Simulation summary

We ran r2SCAN with HSE06 band edges on a chromium monosilicide contact to F-terminated diamond(111) (remark: this method failed its lab check) and found that its ΦBn is 0.38 eV and its ΦBp is 4.91 eV.